Simulation summary

Q: What does DFT-r2SCAN give for Mn2Ir3Ga2 [Immm]?
A: The calculated electronic band gap is 0.00 eV.

Task: estimate the PET-MAD corrected by r2SCAN, by classical dynamics result for Cu2Se [C2/c] (element: Cu, temperature: 600, vacancies: 0) (remark: an upper limit).
Answer: log₁₀ of the 600 K Cu self-diffusivity D* (defect-free lattice, may be an upper limit) -5.18 log₁₀ of cm²/s and log₁₀ of the MD-simulated 600 K Cu ionic conductivity σ (defect-free lattice, DFT-corrected machine-learning potential, may be an upper limit) 0.18 S/cm

Task: estimate the DFT-r2SCAN result for ReUB4 [Pmmm].
Answer: mean atomic volume 10.9 Å³ per atom

Q: What does DFT-r2SCAN give for KTh2S4 [P21/m] (remark: the magnetic order is undecided)?
A: The net magnetic moment μ is 0.14 Bohr magnetons per atom.